Computed values

## Cu2CdSnSe2S2 (space group C2)
r2SCAN with spin-orbit coupling results
CB-edge spin splitting Δ_c from r2SCAN: 8 meV
linear spin-splitting coefficient at the conduction band minimum (r2SCAN): 0.80 eV Å
proportion of Rashba-type spin texture at the CB edge calculated with r²SCAN: 70 %
uniaxial spin fraction at the CB edge (r2SCAN): 65 %
r²SCAN-calculated overall uniaxial share of spin polarisation at the conduction band edge: 64 %
r2SCAN VBM valley splitting: 0.000 meV